We ran HSE on Cd2Zn5Se7 [R3m] and found that its theoretical energy gap is 1.86 eV.

We ran GGA-PBEsol on AuCuK2I6 [I4/mmm, #139] and found that its onset energy of strong light absorption (abs. coeff. 10/μm) is 0.757 eV, its refractive index at a wavelength of 193 nm is 2.204 and its imaginary part of the refractive index at 193 nm is 1.638.